Simulation summary

| Formula | Space group | Case | Theory | Result |
|---|---|---|---|---|
| In₂AlAs₃ | I4̄m2, tetragonal | (100) slab, In₂AlAs₃-terminated, with In₂AlAs₃ beneath, from the bulk band edges | r2SCAN+rVV10 | ionization energy 5.2 eV |
| Bi₂GeO₅ | Cmc2₁, orthorhombic | point defect Sb_Ge | r2SCAN with HSE06 band edges | zero phonon line (electron capture at charge 0) 2.15 eV; relaxation energy (electron capture at charge 0) 1.54 eV; mean phonon energy (electron capture at charge 0) 37 meV; lower bound on the Huang Rhys factor (electron capture at charge 0) 41.5; classical barrier to nonradiative capture (electron capture at charge 0) 0.06 eV |